Simulation summary

With HSE06 hybrid DFT, we obtain for GaInCu2Se3S (space group P1) a theoretical band gap of 1.25 eV.
With SevenNet-0 (machine-learned potential), we obtain for TiMg6O8 (space group Fm-3m) (uniaxial strain ∥ [001]: +0.75%) a strain-induced change in total energy of 0.257 meV per atom and an axial stress under uniaxial loading (tensile positive) of 1.044 GPa.
Calculations on Sn4CdSeTe4 (space group R3m) with r2SCAN meta-GGA yield a mean atomic volume of 30.8 Å³/atom.
Calculations on Sr2Ru2NiIrAs4 (space group C222) with HSE06 hybrid DFT yield a lowest optical phonon frequency at Γ (imaginary shown as negative) of 50.96 1/cm.